DFT results

At the r2SCAN+U level, LiY5Mo2O12 (Cm, no. 8) shows a hole effective mass at 19° from the a axis of 38 m0.